HexSH adsorbed on bare θ-TaN(0001), ending in Ta, coverage 1.12 per nm², intact
functional: r2SCAN+rVV10
remark: the surface is metastable, as it has a lower form; at best metastable, as a reacted form is lower in r2SCAN+rVV10
deformation energy of the substrate: 0.06 eV
molecular deformation energy on adsorption: 0.10 eV
interaction term of the adsorption energy, with adsorbate and surface in their deformed geometries: -2.93 eV
Ec^nl contribution to E_ads: -0.66 eV

monoclinic HfO2 (space group P21/c, No. 14), interstitial boron atom, charge 0, spin 1/2, about C1 symmetry, nucleus: Hf with 7 O at 2.06 to 2.36 Å and 1 B at 2.39 Å, 2.39 Å from the atom with the most spin
functional: DFT-HSE06
remark: hardly checked against measurements for such a metal; this charge is never the stable one; the orbital term is left out, and may be large; the isotropic part lacks core polarization
A_iso(¹⁷⁷Hf): -24.6 MHz
axial hyperfine constant b of hafnium-177 with A∥ = a + 2b: -0.86 MHz

rutile TiO2 supercell (12 formula units) with 2 Zn and 4 Ta substituting for Ti atoms, lowest arrangement found, stress-free, space group Cmm2, the ideal rutile cell's axes a ≤ b
functional: PBEsol on r2SCAN+rVV10 geometries
remark: not checked against measurements
average Born effective charge of Zn along the a axis: 2.48 e
average Born dynamical charge of Zn along b: 2.48 e
mean zinc Born dynamical charge along c: 2.79 e
average Born effective charge of O along the a axis: -2.95 e
average Born dynamical charge of O along b: -2.95 e
mean oxygen Born dynamical charge along c: -3.16 e

Al(C2H5)3(ads) → Al(C2H5)2(ads) + C2H5(ads) on mixed-terminated (Al/Co) CoAl(110)
functional: optB88-vdW//rev-vdW-DF2
remark: this method puts whole depositions too far uphill
ΔE_rxn (species adsorbed separately): -0.42 eV

single interstitial Sn atom in a-Si3N4, charge 0, mean over cells' lowest sites
functional: DFT-r2SCAN
remark: this method missed its lab check; a learned potential made the glass; the guest binds to a flaw of the glass in some cells
nearest-neighbour distance from Sn: 2.24 Å

amorphous indium gallium zinc oxide with an atomic ratio of In:Ga:Zn = 3:1:2, O atom (bonded to 1 In and 2 Zn; 3.08 Å from the defect) at an O vacancy holding two H (charge +2; as one H on metal and a hydroxyl; the missing O was bonded to 1 In, 1 Ga and 2 Zn; nearest metals Zn at 1.7 Å, Ga at 2.0 Å, Zn at 2.1 Å, In at 3.0 Å and Ga at 3.4 Å)
functional: LAK on r2SCAN geometries
remark: such values missed their lab check; a learned potential made the glass; includes a lasting rearrangement of the glass
¹⁷O NMR quadrupolar coupling parameter C_Q: 4.41 MHz

clean Ru(0001), reaction Ru(C6H6)(chd) → Ru(chd)* + C6H6* (Ru(C6H6)(chd) = (benzene)(1,3-cyclohexadiene)ruthenium) at a full inhibitor layer of (dimethylamino)trimethylsilane (bound by SiMe3(NMe2) → SiC5H14N* + ½ H2; 1.9 per nm²), 1.57 nm² cell, gas at 10 Pa
functional: transition-state theory on r2SCAN+rVV10
remark: not checked against measurements; from a constrained structure, not a true saddle; the inhibitors move aside, over an unknown barrier; the top may be a constrained point on the way into the layer; with estimated vibrations
log10 of the frequency factor for reaction of the adsorbed molecule in s⁻¹ at 250 °C: 12.9
log10(k/s⁻¹) from the adsorbed state at 250 °C: 8.6

N substituting for O at the 180° domain wall on (100) in ferroelectric orthorhombic (Pca2_1) ZrO2, with the tetragonal pattern kept and the polar layers in register, charge -1, defect at (0.25, 0.75, 0.25) of the non-polar parent's cell, 3-fold O site, one defect per 51 Å² of wall
functional: LDA on r2SCAN+rVV10 geometries
remark: not checked against measurements; the fixed cell favours places midway through a step; uncorrected for its images' field, which can attract the wall
E_bind (defect–wall, positive when attractive): 0.120 eV

Ag (space group Fm-3m), Cl on Ag's site
functional: r2SCAN + defect scattering theory
residual resistivity increase per at.% of defects, dilute limit: 7.51 μΩ cm per at.%

O vacancy in the near-interface region of SiO2 on strained Si0.75Ge0.25(001) (matched to Si), 3.0 Å into the amorphous SiO2 from interface 2, at a site bonded to 2 Si, Fermi level at the VBM of Si0.75Ge0.25, against O2 molecules
functional: DFT-HSE06
remark: one site in one model; not checked against measurements
defect formation energy in charge state 0: 6.11 eV

hexagonal La2O3, complex of an interstitial hydrogen atom and a lanthanum vacancy, charge -2, atom: O with 3 La at 2.29 to 2.33 Å, 2.5 Å from the defect
functional: HSE06 ΔSCF on r2SCAN geometries
remark: such values missed their lab check
O 1s BE shift referenced to the same crystallographic site in the pristine host: -0.65 eV
O 1s core-level binding energy shift relative to the average over O sites in the perfect crystal: -0.52 eV

anatase-phase TiO2 in which 2 Ga and 1 W replace Ti atoms in a cell of 8 formula units, lowest arrangement found, stress-free
functional: DFT (LDA)
remark: the same calculation in r2SCAN+rVV10 missed its lab check; these methods wrongly put other TiO2 phases below rutile
total energy with respect to the rutile phase: 14.1 meV per formula unit

bare TiN(100) slab, reaction [C4H9S]* + MoOCl4 → Cl* + [C4H9S]MoOCl3* at a full inhibitor layer of butanethiol (bound by BuSH → C4H9S* + ½ H2; 5.6 per nm²), less one molecule per cell,, 1.78 nm² cell
functional: r2SCAN+rVV10
remark: not checked against measurements; in the adsorbed product the ligand only bridges to the surface; other bonds change too; the reference layer relaxed to a lower form
ΔE, separated reactants → adsorbed products: -1.75 eV

indium gallium oxide (amorphous, 3 In per 1 Ga), O atom (bonded to 3 In; 3.71 Å from the defect) at interstitial H (charge -1; as a hydroxyl; nearest metals In at 2.7 Å, In at 2.7 Å, In at 2.7 Å, In at 2.8 Å and In at 2.9 Å)
functional: HSE06 on r2SCAN geometries
remark: such values missed their lab check; a learned potential made the glass; it may ionize in a larger cell; metals trap two of the electrons, and in HSE06 such forms are almost never as stable as charge +1
¹⁷O NMR quadrupolar coupling parameter C_Q: 5.13 MHz

gas-phase reaction Ge(hmds)2 + H2O → Ge(hmds)(OH) + SiMe3(NHSiMe3), hmds: bis(trimethylsilyl)amido
functional: ωB97M(2)//PBE0-D3(BJ)
remark: not checked against measurements; the barrier from the reactants' complex may be much higher
enthalpy of activation, ΔH‡, at T = 298 K for a single step, with separated reactants as the zero of enthalpy: 15.9 kJ mol⁻¹

gas-phase dissociative ionization e⁻ + SnMe2(vinyl) → SnMe(vinyl) + CH3⁺ + 2 e⁻
functional: r2SCAN-D4//ωB97X-D3(BJ)
remark: not checked against measurements
thermodynamic threshold energy at 0 K: 11.70 eV

m-HfO2(001) on a-SiO2, Si atom (bonded to 4 O at 1.58 to 1.81 Å; 2.2 Å from the defect's centre; 4.0 Å into the amorphous SiO2 from the interface) at an O vacancy (charge +2; 3.5 Å into the amorphous SiO2 from the interface) in a stack
functional: PBEsol ΔSCF on HSE06 geometries
remark: atoms' shifts narrowly missed their lab check; one small model of the interface; includes a wider rearrangement of the stack; atoms move off their sites; the frozen core made Si's shifts 12% too large in test molecules
final-state (screening) contribution to the Si 2p binding energy shift relative to the same atom in the defect-free structure: -0.02 eV

rhombohedral LaAlO3, germanium on the aluminum site, charge +1, atom: O with 1 Ge at 1.89 Å, 1 Al at 1.94 Å and 4 La at 2.55 to 2.90 Å, 1.9 Å from the defect
functional: DFT-r2SCAN
net Bader charge on O in the ground state: -1.46 e
O Bader charge variation ΔQ with respect to the perfect lattice: 0.10 e

OH-terminated α-cristobalite SiO2(101) with 4.9 single Si-OH groups per nm², band of the symmetric C-H stretch of CH3 bonded to Si (2 modes per cell) at the reacting site after the step O-H* + SiMe2(NMe2)2 → O-SiMe2(NMe2)* + HNMe2, 1.6 nm² cell
functional: r2SCAN+rVV10
remark: such values missed their lab check in r2SCAN+rVV10; the product may have lower forms
harmonic vibrational frequency (intensity-weighted average): 3015 cm-1
anharmonic wavenumber estimated from a Morse potential: 2887 cm-1
harmonic vibrational frequency upon H-to-D isotopic substitution: 2167 cm-1

amorphous In-Zn oxide (In:Zn = 1:2), O atom (bonded to 2 In and 2 Zn; 3.00 Å from the defect) at an O vacancy (charge +2; the missing O was bonded to 3 In and 2 Zn; nearest metals Zn at 2.2 Å, In at 2.4 Å, In at 2.4 Å, Zn at 2.4 Å and In at 2.6 Å)
functional: LAK on r2SCAN geometries
remark: such values missed their lab check; a learned potential made the glass
¹⁷O NMR quadrupolar coupling parameter C_Q: 1.39 MHz

the reaction 5 MoI4(g) + 38/3 SiH3Cl(g) → Mo5Si3(s) + 20/3 SiClI3(g) + 3 SiCl2(g) + 19 H2(g)
functional: optB88-vdW//rev-vdW-DF2
remark: this method missed its lab check, putting depositions too far uphill
E_elec(products) − E_elec(reactants): -6.32 eV
reaction free energy at 200 °C with each gas at 1 bar: -11.87 eV
reaction free energy at 300 °C with each gas at 1 bar: -12.87 eV
reaction free energy at 400 °C with each gas at 1 bar: -13.89 eV

amorphous indium gallium zinc oxide with an atomic ratio of In:Ga:Zn = 10:1:1, O atom (bonded to 3 In and 1 Ga; 3.21 Å from the defect) at interstitial H (charge +1; as a hydroxyl; nearest metals In at 2.6 Å, In at 2.7 Å, In at 2.7 Å, Ga at 2.9 Å and In at 3.0 Å)
functional: HSE06 on r2SCAN geometries
remark: such values missed their lab check; a learned potential made the glass
¹⁷O NMR quadrupolar coupling parameter C_Q: -2.42 MHz

clean Cu(111), inhibitor layer of benzenethiol (bound by PhSH → C6H5S* + ½ H2), 1.48 nm² cell
functional: r2SCAN+rVV10
remark: this method missed its lab check on layers' densities and losses
reaction energy per added molecule from 0 to 0.7 per nm²: -1.88 eV
reaction energy per added molecule from 0.7 to 1.3 per nm²: -1.78 eV
reaction energy per added molecule from 1.3 to 2 per nm²: -1.86 eV
reaction energy per added molecule from 2 to 2.7 per nm²: -1.68 eV
reaction energy per added molecule from 2.7 to 3.4 per nm²: -1.22 eV
reaction energy per added molecule from 3.4 to 4 per nm²: -1.31 eV

K2Au3 (space group Immm, No. 71), r2SCAN structure, axes a < b < c
functional: DFT-r2SCAN
ρ₀λ product along a (constant mean free path approximation): 21.6 ×10⁻¹⁶ Ω m²
ρ₀λ product along b (constant mean free path approximation): 20.9 ×10⁻¹⁶ Ω m²
ρλ along the c axis at constant λ: 61.4 ×10⁻¹⁶ Ω m²
ρ×λ figure of merit (constant mean free path, from the isotropic average of the conductivity tensor): 27.2 ×10⁻¹⁶ Ω m²

the reaction CH3CH2OH* → CH3CHOH* + H* on Ir(111) precovered with 11.6 F per nm², 1.03 nm² cell
functional: RPBE//rev-vdW-DF2
remark: any barrier to entering the layer is left out
TS energy vs. gas-phase reactant: -0.11 eV

Cu65O35 with an amorphous structure, melt-quenched
functional: DFT-PBEsol
remark: a learned potential made the glass
DOS(EF): 0.57 states/(eV atom)

MoF5* + H* -> MoF4* + HF* step on the Si-terminated tetragonal MoSi2(112) slab
functional: harmonic transition-state theory on r2SCAN+rVV10//rev-vdW-DF2
remark: the same calculation in rev-vdW-DF2 missed its lab check on barriers; only an estimate, as no saddle converged; further bonds break past the saddle
200 °C forward rate constant per site at unit coverages, log10(k/s⁻¹): -6.5
300 °C forward rate constant per site at unit coverages, log10(k/s⁻¹): -2.9
400 °C forward rate constant per site at unit coverages, log10(k/s⁻¹): -0.4
lg(k_rev/s⁻¹) at 300 °C, site-normalised, unit coverages: 6.1

one sulfur atom replacing a host atom 5.2 Å beneath the (100) face of ferromagnetic nickel
functional: BEEF-vdW on rescaled rev-vdW-DF2 geometries
remark: the same calculation in rev-vdW-DF2 missed its lab check on pure metals
substitution energy with S referenced to gas-phase H2S minus H2 and Ni to ferromagnetic bulk Ni: 0.55 eV

low-density amorphous structure of InGaZnO4 at 4.75 grams per cubic centimetre, O atom (bonded to 4 Zn; 3.74 Å from the defect) at an O vacancy (charge +2; the missing O was bonded to 1 In and 3 Zn; nearest metals In at 2.0 Å, Zn at 2.0 Å, Zn at 2.3 Å, Zn at 3.1 Å and Zn at 3.2 Å)
functional: DFT-r2SCAN
remark: such values missed their lab check; a learned potential made the glass
¹⁷O NMR quadrupolar coupling parameter C_Q: -2.12 MHz
quadrupolar asymmetry: 0.57

C on Si's site near the interface of nitrided SiO2 on 4H-SiC(11-20), 3.7 Å into the 4H-SiC from interface 2, at a site bonded to 4 C
functional: DFT-r2SCAN
remark: one site in one model; one charge is only metastable; the same calculation in HSE06 missed its lab check
thermodynamic transition level ε(+1/0) relative to the 4H-SiC valence band maximum: -0.26 eV
thermodynamic transition level ε(0/-1) relative to the 4H-SiC valence band maximum: 2.74 eV
thermodynamic transition level ε(-1/-2) relative to the 4H-SiC valence band maximum: 3.01 eV

polar orthorhombic (Pca21) Hf0.5Zr0.5O2 with Ga on 6.25% of the cation sites and compensating vacancies on 1.56% of the O sites, clamped to the polar phase's (001) plane at -2% biaxial strain, in its own lowest orientation, one quasi-random Hf15Zr15Ga2O63 cell
functional: r2SCAN+rVV10
mean Bader charge on Ga atoms: 2.01 e
mean Bader charge on Hf atoms: 2.73 e
mean Bader charge on Zr atoms: 2.68 e
mean Bader charge on O atoms: -1.35 e

second TS in the Si-O bond-breaking reaction of the SiO2 model cluster Si(OSiH3)2(OH)-OSiH3 with HF2⁻(aq), 3 further explicit waters, etchant at 1 mol/L, associative path; at this point: H transfer
functional: ωB97M-V/SMD//B3LYP-D4
Wiberg bond order (WBO) of the silicon–oxygen bond to the leaving group: 0.44
IAO charge on the central Si atom: 1.90 e
intrinsic atomic orbital (IAO) charge of the departing oxygen: -0.91 e